4H-SiC, complex of Mg substituting for Si and Cl substituting for C (Mg(Si)–Cl(C)), 4H polytype, charge -1, on the C site with 4 Si at 1.88 to 1.90 Å and the Si site with 4 C at 1.88 to 1.89 Å, atom: Mg with 3 C at 2.02 to 2.03 Å and 1 Cl at 2.30 Å, part of the defect; PBEsol ΔSCF on r2SCAN geometries (remark: such values missed their lab check, which had only other elements; the frozen core may make Mg's shifts 10 to 20% too large); core-level Mg 2p binding-energy shift (relative to Mg on Si's site at charge -2) 1.13 eV